Calculated properties

| compound | space group | functional | remark | formation energy per atom [eV/atom] |
|---|---|---|---|---|
| Ag₂ZnPbTe₄ | I4̄2m | r2SCAN+rVV10 | doubtful: it includes the strain energy of another functional's geometry | -0.17 |
| Rb₅InC₂O₆F₂ | Pm | LDA | doubtful: it includes the strain energy of another functional's geometry | -2.13 |
| Pb₄CdSTe₄ | R3m | r²SCAN | - | -0.51 |
| GePtO₄ | I4₁md | WC | doubtful: it includes the strain energy of another functional's geometry | -1.12 |
| SrIrFeB₂ | I4̄m2 | HSE06 | doubtful | -0.24 |
| ordered Hg₀.₂Zn₀.₈S₀.₄Se₀.₆ | R3m | MACE-MPA-0 (machine-learned potential) | - | -0.62 |
| MgLaNO | Pmc21 | PBEsol | - | -1.94 |
| Li₂AcAlSe₃S | Cm | PBEsol | - | -1.45 |
| SrSn₄Se₂S₃ | Immm | PET-OMAD-S (machine-learned potential) | - | -0.77 |
| ordered Cd₀.₅Hg₀.₅S₀.₂₅Se₀.₇₅ | P3m1 | HSE06 | - | -0.52 |
| Ga₄NP₃ | Amm2 | r2SCAN+rVV10 | - | -0.37 |
| Pb4SnSe2Te3 | R3m | r²SCAN | - | -0.52 |
| Cu₆Ag₂Ge | Imm2 | HSE06 | - | 0.06 |
| CdHgZn2S4 | P3m1 | r²SCAN | - | -0.73 |
| ZrNbRu₂ | Fm3̄m | optB88-vdW | - | -0.42 |
| MnIr₅ | Cmmm | LDA | doubtful: it includes the strain energy of another functional's geometry | -0.04 |